Simulation summary

Calculations on rocksalt niobium monocarbide with DFT-r2SCAN (remark: not checked against measurements) yield a fraction of the Fermi surface area on open sheets of 87 % and a S<sub>e</sub>,closed/S<sub>FS</sub> (area ratio, closed electron pockets to total Fermi surface) of 13 %.
Calculations on 4H hexagonal elemental silver with DFT-r2SCAN (remark: not checked against measurements) yield a fraction of the Fermi surface area on open sheets of 100 %.
Calculations on SnAgLi<sub>2</sub> (F-43m, cubic) with DFT-r2SCAN (remark: not checked against measurements) yield a fraction of the Fermi surface area on open sheets of 92 % and a closed hole pockets, proportion of FS area of 8 %.
With DFT-r2SCAN, we obtain for hcp magnesium metal (remark: not checked against measurements) a fraction of the Fermi surface area on open sheets of 50 % and a S<sub>e</sub>,closed/S<sub>FS</sub> (area ratio, closed electron pockets to total Fermi surface) of 50 %.